Computed values

The Hf_Zr-Ti_Zr complex in monoclinic ZrO2 (net charge 0 e) was studied in r2SCAN meta-GGA, where its Bader charge of O (one atom 1.2 Å from the defect's centre) equals -1.32 e, its Bader charge of O (one atom 1.5 Å from the defect's centre) equals -1.32 e, its Bader charge of O (one atom 2.3 Å from the defect's centre) equals -1.22 e, its Bader charge of O (mean over 2 atoms 2.7 Å from the defect's centre) equals -1.36 e, its Bader charge of O (one atom 2.8 Å from the defect's centre) equals -1.25 e and its Bader charge of O (one atom 2.9 Å from the defect's centre) equals -1.30 e.

A surface O atom (bonded to Si, and to Sb of the adsorbate; 0.4 Å below the adsorbate-free surface's top heavy atom) beside the adsorbed product of the step O-H* + Sb(NMe2)3 → O-Sb(NMe2)2* + HNMe2 on (101) surface of α-cristobalite SiO2 with a single-silanol density of 4.9 nm⁻² (θ = 0.61 nm⁻²) was studied in r2SCAN on r2SCAN+rVV10 geometries (remark: the product may have lower forms; less sure, as electrons probably drifted into a level that the hole pulls down), where its Bader charge of O (with the core hole, counting its charge) equals -0.85 e.